DFT results

Task: estimate the r²SCAN result for CaZnSi (P63/mmc).
Answer: formation energy from the elements -0.53 eV/atom

Task: estimate the r2SCAN+rVV10 result for Sn3S4 (C2/m).
Answer: formation energy from the elements -0.43 eV/atom

Task: estimate the r²SCAN result for Ta5Mo11 (Pm).
Answer: formation energy from the elements -0.12 eV/atom

Q: What does r2SCAN+U give for AgVTeO5 (P2_1/c)?
A: The formation energy from the elements is -1.52 eV/atom.

Q: What does r²SCAN give for barium platinate (P6_3mc)?
A: The formation energy from the elements is -1.72 eV/atom.

Q: What does r²SCAN give for MnGe2 (I4/mcm)?
A: The formation energy from the elements is 0.07 eV/atom.

Q: What does r²SCAN give for NaBeP (P63/mmc)?
A: The formation energy from the elements is -0.59 eV/atom.

Task: estimate the r²SCAN result for Mn3GaC (Pm-3m).
Answer: formation energy from the elements -0.16 eV/atom